Simulation summary

## MgBaSe2 (space group R-3m), at 2 GPa
PBE+D4 results
computed band-gap energy: 1.59 eV